Simulation summary

[DFT-HSE06] O-site N dopant in amorphous InGaZnO (In/Ga/Zn = 3/2/1), at an O site originally bonded to Ga at 1.88 Å, Zn at 2.15 Å, In at 2.17 Å, Ga at 2.25 Å, Fermi level at the conduction band minimum, against ½N2 and ½O2 (remark: a learned potential made the glass; not checked against measurements, and a related check on crystals missed; a single hole may be bound too weakly; one site in one model): defect formation energy E^f[X^q] for q = 0 = 4.50 eV
[PBEsol on r²SCAN+rVV10 geometries] perovskite PbHfO3, stress-free, space group R3c, pseudocubic axes a ≤ b ≤ c (remark: this method missed its lab check): optical dielectric constant ε_opt (E ∥ a) = 6.12, ion-clamped dielectric constant along b = 6.12, high-frequency dielectric constant along c = 6.11
[DFT-HSE06] 4H-SiC, H_i–O_C center, minimum-energy configuration at every charge state (remark: the pair may not be bound; not checked against measurements): Fermi level above E_V at which the stable charge state changes between +3 and +1, for a hydrostatic volume change of -1.5% = 0.412 eV, Fermi level above E_V at which the stable charge state changes between +3 and +1, for a hydrostatic volume change of +1.5% = 0.367 eV, ε(+3/+1) − E_VBM at -2% biaxial (001) strain = 0.388 eV, defect level E(+3/+1) − E_v in the most stable orientation, uniaxially stressed along [100] to -1% strain = 0.317 eV, defect level E(+3/+1) − E_v in the most stable orientation, uniaxially stressed along [100] to +1% strain = 0.302 eV
[HSE06-D3//r²SCAN+rVV10] PH3 on dehydrated amorphous SiO2 with strained, exposed Si and 1.4 free OH/nm², not dissociated, surface concentration 0.69E14 cm-2 (remark: the same calculation in r2SCAN+rVV10 missed its lab check; one small patch, and a learned potential made the glass; the surface is metastable, as it has a lower form): adsorbate binding energy E_b (more negative = stronger binding) = -0.72 eV
[RPBE] S-for-Al substitution at the coincidence-type interphase boundary between (110)-oriented NiAl and (0001)-oriented Ru, one impurity atom per 0.93 nm², near-coincidence match of 8:15 surface cells, in-plane rotation 30°, misfit accommodated by straining the ruthenium -0.2% and -2.2% (remark: the same calculation in r2SCAN missed its lab check; an idealized interface, with no sites tried inside the Ru; the conductor would break within itself first): effect of solute on work of separation, per solute atom, Rice-Wang (positive = cohesion-enhancing, negative = embrittling), NiAl-side fracture surface carrying the solute = -1.20 eV
[PBEsol ΔSCF on r²SCAN+rVV10 geometries] monoclinic HfO2(001) hydroxylated to 7.6 bridged OH groups/nm², O atom (in C5H7O2; bonded to C, and to Hf of the surface) of reacted acetylacetone (enol) (split into C5H7O2 (on Hf) and H (on O)), adsorbed at a surface density of 0.95 × 10¹⁴ per cm² (remark: its lab check passed, but had no case like this; other products may be lower): BE(O 1s) relative to E_vac of the surface prior to adsorption (single-line experimental calibration) = 536.47 eV, O 1s BE shift from the substrate signal = 1.07 eV
[r²SCAN-D4//ωB97X-D3(BJ)] gas-phase dissociative electron attachment e⁻ + OsCp2 → OsCp⁻ + Cp (remark: not checked against measurements; a ground state's spin is unsure): thermochemical threshold at 0 K = 5.64 eV
[transition-state theory on optB88-vdW//r²SCAN+rVV10 (no better than guessing on published processes)] bare Co(0001) versus methylated amorphous SiO2 (a model of SiOCH), with 2.8 Si-CH3 and 1.4 OH per nm², initial uptake of bis(ethylcyclopentadienyl)ruthenium after the inhibitor butanal (100 Pa; a full layer wherever it stays), precursor at 10 Pa (remark: r2SCAN+rVV10 missed its lab check on sticking probabilities; first steps on ideal surfaces, not a film's selectivity; one patch of a glass that a learned potential made; the slab may have a lower form; this approach missed its lab check on selectivity; uptake on Co(0001) is rough; uptake on SiOCH may be too high): log10 of the relative uptake rate on Co(0001) versus SiOCH at 250 °C = -25.0, log10 of the relative uptake rate on Co(0001) versus SiOCH at 350 °C = -21.8
[r²SCAN-D4//ωB97X-D3(BJ)] the gas-phase dissociative ionization e⁻ + ZrCl2(OiPr) → ZrCl2 + OiPr⁺ (rearranged) + 2 e⁻ (remark: not checked against measurements): thermochemical threshold at 0 K = 10.88 eV
[harmonic transition-state theory on optB88-vdW//rev-vdW-DF2] fragmentation of surface-bound SiH2OCH(CH3)2 into surface-bound CH3CH(CH3)O and SiH2 on the Si-terminated (021) plane of C49-type TiSi2 (a shortest, b longest) (remark: the same calculation in rev-vdW-DF2 missed its lab check on barriers): log10 k_fwd (s⁻¹) at 200 °C = 8.8, log10 k_fwd (s⁻¹) at 300 °C = 9.5, log10 k_fwd (s⁻¹) at 400 °C = 9.9, base-10 logarithm of the per-site reverse rate constant in s⁻¹ at 300 °C and unit coverages = 6.6
[DFT-r2SCAN] amorphous InGaZnO4 generated with a cooling rate of 270 K/ps, O atom (neighbours Zn at 1.88 Å (which has 4 O), Zn at 1.92 Å (4 O), Zn at 1.98 Å (4 O), Zn at 2.14 Å (5 O); 3.51 Å from the defect) at an O vacancy (charge 0; the missing O was bonded to 1 In, 1 Ga and 2 Zn; nearest metals Zn at 1.7 Å, Zn at 1.7 Å, Ga at 1.7 Å, In at 2.4 Å and In at 3.4 Å) (remark: such values missed their lab check; a learned potential made the glass; includes a lasting rearrangement of the glass; the sign means little, as η is near 1): ¹⁷O quadrupole coupling C_Q (eQV_zz/h) = 3.39 MHz, quadrupolar asymmetry parameter η_Q = 0.91
[transition-state theory on optB88-vdW//r²SCAN+rVV10] amorphous Ta2O5 with 4.7 OH per nm², MoCl5 adsorbed on a full inhibitor layer of ethanol (bound by EtOH + OH* → C2H5O* + H2O; 4.7 per nm²), less one molecule per cell,, 1.27 nm² cell (remark: not checked against measurements; it binds more strongly between the inhibitors; one patch of a glass that a learned potential made; rates may be too high at low temperature; the slab has a lower form; with estimated vibrations): molecular desorption activation energy from the local Arrhenius slope at 400 °C = 1.06 eV, log10 k_des (k_des in s⁻¹) for desorption of the intact molecule at 250 °C = 6.7, log10 k_des (k_des in s⁻¹) for desorption of the intact molecule at 400 °C = 9.0, log10 k_des (k_des in s⁻¹) for desorption of the intact molecule at 550 °C = 10.4
[DFT-r2SCAN] hcp Ru(0001) / 14.3 O atoms per nm² / CsCl-type RuAl(110) junction, listed bottom to top, 15:8 surface-cell match, strain ≤ 2%, close-packed rows parallel (remark: an idealized interface; a lower structure may exist): net Bader charge per unit area of the O = -23.5 e/nm²
[DFT-HSE06] rutile SnO2 in P42/mnm, No. 136, v_Sn–F_O center, charge -2, spin 1/2, about C1 symmetry, nucleus: Sn with 6 O at 2.02 to 2.08 Å, 2.07 Å from the atom with the most spin (remark: the isotropic part lacks core polarization): isotropic ¹¹⁹Sn hyperfine coupling constant A_iso = 240 MHz, anisotropic ¹¹⁹Sn hyperfine coupling constant b (A∥ = a + 2b) = 5.29 MHz
[HSE06 ΔSCF on r²SCAN geometries] amorphous oxide of In and Ga in the atomic ratio 1:2, metal atom (of those within 4 Å) whose 1s level changes most at an O vacancy (charge +2) (remark: not checked against measurements; a learned potential made the glass; without the cell's charged background, about 0.2 eV higher per unit of positive charge; some sites include a lasting rearrangement of the glass): Ga 2p binding energy minus its mean value in the defect-free film (averaged over 6 Ga sites) = 0.43 eV, lowest Ga 2p binding energy shift among 6 Ga sites with respect to the Ga average in the defect-free film = -0.42 eV, highest Ga 2p core-level shift among 6 Ga sites, relative to the mean Ga 2p binding energy of the defect-free film = 1.20 eV
[transition-state theory on ωB97M-V//r²SCAN+rVV10] amorphous TiO2 film surface with an areal OH density of 4.1/nm², reaction Hf(MeCp)2Me(OMe) → Hf(MeCp)2(OMe)* + Me* (Hf(MeCp)2Me(OMe) = methoxo(methyl)bis(methylcyclopentadienyl)hafnium), 1.46 nm² supercell, gas pressure 10 Pa (remark: r2SCAN+rVV10 missed its lab check on sticking probabilities; a lower path may exist; one patch of a glass that a learned potential made; the saddle covers only part of the step; with estimated vibrations): log10 of the forward rate constant from the adsorbed state (s⁻¹) at 250 °C = 3.2